Computed values

an O vacancy near the interface of orthorhombic HfO2(100) on amorphous SiO2, 0.6 Å into the amorphous SiO2 from interface 1, at a site bonded to 1 Hf + 1 Si by TASK (remark: one site in one model; the carrier is trapped on other atoms nearby; not converged with the cell's size; the same calculation in HSE06 missed its lab check) -> E_t − E_V (0/-2, o-HfO2) 5.26 eV
an O vacancy near the interface of orthorhombic HfO2(100) on amorphous Al2O3, 0.1 Å into the orthorhombic HfO2 from interface 2, at a site bonded to 1 Al + 2 Hf by HSE06 (remark: one site in one model; a metastable level; includes a wider rearrangement of the stack; this method missed its lab check) -> E_t − E_V (-1/-2, o-HfO2) 5.34 eV, trap depth ε(-1/-2) below the o-HfO2 CBM 0.69 eV, (-1/-2) charge transition level above the VBM of amorphous Al2O3 4.85 eV, trap depth below the conduction band of amorphous Al2O3, -1/-2 transition 0.59 eV